[DFT (r2SCAN)] Ti8VBi2 (space group C2/m): D(EF) = 0.62 per eV per atom
[DFT (r2SCAN)] SrAuP (space group No. 187): shear modulus μ = 40.4 GPa, E = 102 GPa, lateral contraction ratio ν = 0.26, ρ = 7.55 g/cm^3, incompressibility K = 67.9 GPa, A^U = 0.31